| Formula | Symmetry | System | Theory | Remark | Result | experimental value |
|---|---|---|---|---|---|---|
| PbSi₅N₈ | No. 166 | biaxially strained by +1.5% in the (0001) plane | DFT (PBEsol) | - | lattice constant a 5.736 Å; c-axis lattice parameter 14.19 Å; volumetric mass density 5.663 g/cc; mean NN distance 1.871 Å; shortest Pb–neighbor distance in the first coordination shell 2.148 Å; distance from lead to the furthest atom in its first coordination sphere 2.148 Å | - |
| NaInBr4 | P3m1 | - | PBE+D3(BJ) | - | E_f -1.00 eV/atom | - |
| CrHfCN | No. 6 | with the lattice vectors of CrTiCN | DFT (PBE) | - | total magnetic moment per atom 0.00 μB/atom | - |
| ZrTi3Si8 | C222 | +1.5% biaxial strain in the (001) plane | RPBE | - | DOS within ~0.4 eV of EF 0.374 states/eV per atom | - |
| Al2PAs | P3m1 | on the lattice of Ga2PAs | GW (G0W0@PBE) | - | calculated bandgap 2.41 eV | - |
| lisitsynite (KBSi₂O₆) | - | at p = 1.5 GPa | HSE03 | - | calculated bandgap 7.20 eV | - |
| InTaSe4 | P-6m2 | at 0.5 GPa | optB88-vdW | - | DOS within ~0.2 eV of EF 0.815 states/eV per atom | - |
| ordered Si₀.₅Sn₀.₅ | No. 225 | - | DFT (r2SCAN) | doubtful: it includes the strain energy of another functional's geometry | relative energy E_rel (reference: R3̄m structure) 183.9 meV per atom | - |
| MgCdZnO3 | Imm2 | -3% uniaxial strain along [100] | DFT (PBE) | - | wavenumber of the lowest-lying optical phonon at the Brillouin zone centre (negative if imaginary) 78.88 cm^-1 | - |
| I-AuBr | I41/amd | +2% biaxial strain in the (110) plane, other dimensions held | PET-OMat-S+D3(BJ) (machine-learned potential) | - | strain energy per atom 2.629 meV per atom; mean in-plane stress σ∥ (positive = tensile) 0.680 GPa | - |
| Sc2AlN3 | I4/mmm | +3% uniaxial strain along [110], other dimensions held | DFT (PBE) | without LO-TO splitting | highest Γ-point phonon frequency 693 cm^-1 | - |
| Na₃ScF₂Br₄ | No. 139 | - | MS2 | - | calculated bandgap 4.08 eV | - |
| Sr₂HfSnO₆ | No. 87 | biaxially strained by -1.5% in the (001) plane | HSE06@PBE | - | calculated bandgap 6.21 eV | - |
| Ag₂CuIn | No. 156 | at p = 2.5 GPa | DFT (r2SCAN) | doubtful: the k-mesh, or the interpolation on it, may be too coarse | DOS within ~0.2 eV of EF 0.233 states/eV per atom; Fermi velocity averaged over the Fermi surface 11.11 10⁵ m/s | - |
| tungsten disulfide (WS₂) | No. 194 | biaxially strained by -1.5% in the (0001) plane | GW (G0W0@LDA) | - | calculated bandgap 1.39 eV | unstrained WS2 (P63/mmc): band gap = 1.4 eV (bulk, indirect) |
| Si₅C₃ | No. 215 | biaxially strained by -3% in the (001) plane | DFT (PBE) | - | strain energy per atom 23.59 meV per atom; mean in-plane stress σ∥ (positive = tensile) -10.00 GPa | - |
| ordered MoAs₀.₇₅P₀.₂₅ | No. 5 | biaxially strained by -0.5% in the (100) plane | DFT (LDA) | - | distance from molybdenum to the furthest atom in its first coordination sphere 2.544 Å; lattice strain perpendicular to the (100) planes 0.290 % | - |
| GaAlO₃ | No. 221 | - | DFT (r2SCAN) | - | mean atomic volume 9.5 A^3/atom | - |
| NbTiSi₄ | No. 12 | +1.5% (001) biaxial strain, out-of-plane dimension fixed | DFT (r2SCAN) | - | DOS within ~0.4 eV of EF 0.391 states/eV per atom; strain energy per atom 5.947 meV per atom; mean in-plane stress σ∥ (positive = tensile) 4.420 GPa | - |
| La₂PbSnO₆ | No. 148 | - | r²SCAN0 | - | calculated lowest direct band-gap energy E_dir 4.936 eV | - |
| Cr₄MnFeB₄ | No. 83 | +1.5% strain along the [001] axis, no transverse cell relaxation | DFT (PBEsol) | - | mean NN distance 2.028 Å; shortest B–neighbor distance in the first coordination shell 1.806 Å; distance from boron to the furthest atom in its first coordination sphere 1.806 Å | - |
| cubic spinel germanium nitride | - | - | DFT (LDA) | doubtful | directionally averaged hole effective mass (harmonic mean) 0.959 m_0 | - |
| MnZnTiO₄ | No. 74 | - | DFT (PBE) | - | mean atomic volume 11.4 A^3/atom | - |
| YSc₂InN₄ | No. 10 | - | MACE-MPA-0 (machine-learned potential) | - | E_f -1.33 eV/atom | - |